HISS run on rock-salt HfC in Fm-3m, Bi substituting for Hf, 1 in 16 finished: D(E) averaged from about 0.4 eV below to about 0.4 eV above EF = 0.131 states/eV per atom
hybrid DFT (HSE06) run on ScSbTe in Pnma, (010) surface, 8.1 Å film (remark: doubtful: it includes the strain energy of another functional's geometry) finished: surface energy σ = 0.72 J m⁻²
DFT-PBEsol run on ordered Al0.75Ga0.25Sb0.75As0.25 in R3m, #160, lead dopant on a gallium site, 1 in every 4 substituted finished: calculated ε(lowest unoccupied) − ε(highest occupied) = 0.000 eV
hybrid DFT (HSE06) run on (101)-oriented Al3PtRu2 surface in P4/mmm, #123, 11.4 Å thick layer finished: calculated bandgap energy = 0.00 eV
DFT-PBEsol run on (10-10)-oriented Zn2Ni3Ti surface in P-3m1, #164, 10.6 Å thick layer finished: calculated bandgap energy = 0.00 eV
HSE06+D3 run on YHBrI in P63mc finished: V/N = 24.8 Å³/atom
DFT (r2SCAN) run on SnPb3S2Se2 in Pmm2, #25, phosphorus dopant on a selenium site (next to 6 Pb), 1 in every 8 substituted finished: lattice parameter along the a axis = 4.263 Å, b lattice parameter = 6.016 Å, lattice constant c = 8.511 Å, mean dopant-site bond length (CN = 6) = 2.922 Å, relative change in mean atomic volume = -1.781 %
SOGGA11 run on ordered Mg0.25Zn0.75Rh in R-3m, #166, neutral missing zinc atom (site 2 of 2), 32-atom host supercell, chemical potentials taken from the elemental phases (remark: doubtful: it includes the strain energy of another functional's geometry) finished: formation energy = 2.68 eV
DFT (r2SCAN) run on (001)-oriented In2Ti4C surface in I41/amd, #141, 6.4 Å thick layer finished: calculated bandgap energy = 0.00 eV
PBEsol+SOC run on antifluorite magnesium methanide, cobalt dopant on a magnesium site, 1 in every 32 substituted finished: net μ_spin per cell = 2.998 Bohr magnetons, maximum local spin moment = 1.936 Bohr magnetons, maximum magnitude of the site-projected orbital moment = 0.156 Bohr magnetons
PBEsol+D3 run on (11-20)-oriented ordered Cd0.25Zn0.75Te surface in R3m, #160, 4.4 Å thick layer finished: VBM depth below vacuum = 5.51 eV
DFT-PBEsol run on Pd2Co2Fe in Cm, #8 finished: net magnetic moment μ = 1.38 μB/atom
hybrid DFT (HSE06) run on Mg2Zn2STe3 in Pm, As substituting for S, 1 in 4 finished: calculated maximum gap around the Fermi energy = 2.377 eV, calculated ε(lowest unoccupied) − ε(highest occupied) = 0.000 eV
r²SCAN+rVV10 run on (100)-oriented Ni2CaO5 surface in Pmmn, #59, 5.4 Å thick layer finished: calculated bandgap energy = 0.29 eV
DFT-PBEsol run on (11-20)-oriented AlCrF6 surface in R-3, #148, 5.0 Å thick layer finished: net magnetic moment μ = 0.38 μB/atom
DFT (r2SCAN) run on (11-20)-oriented Ru7Mo surface in P-6m2, #187, 6.8 Å thick layer finished: surface energy σ = 3.38 J m⁻²
DFT (r2SCAN) run on AlSe in P63mc finished: calculated bandgap energy = 1.50 eV
hybrid DFT (HSE06) run on (001)-oriented Al2GaMg2 surface in P2/m, #10, 6.9 Å thick layer (remark: doubtful) finished: vacuum work function = 4.16 eV
DFT (r2SCAN) run on α-trimagnesium dinitride, ruthenium dopant on a magnesium site, 1 in every 24 substituted finished: substitution energy E_sub = 4.62 eV
DFT-PBEsol run on Co2Rh in P4/nmm, #129 finished: net magnetic moment μ = 1.13 μB/atom
DFT (r2SCAN) run on (11-20)-oriented Hf3ScC2S2 surface in P3m1, #156, 5.0 Å thick layer finished: D(E) averaged from about 0.2 eV below to about 0.2 eV above EF = 0.646 states/eV per atom
DFT-PBEsol run on Cu5Pt5Y2 in Pmmm, #47, neutral platinum antisite on the yttrium site (6-fold site), 24-atom host supercell, chemical potentials taken from the elemental phases finished: formation energy = 3.65 eV
DFT-PBEsol run on Pd2Pt4Nb in C2/m, #12 finished: V/N = 15.1 Å³/atom
MACE-MPA-0 (machine-learned potential) run on Al5NiCoRu3 in P4mm, #99 finished: elastic constant C44 = 109.2 GPa, Poisson's ratio (Hill) = 0.246, aggregate compressional wave velocity VP = 6.802 km/s, S-wave velocity of the polycrystalline material = 3.948 km/s, Debye temperature from elastic constants = 555.5 K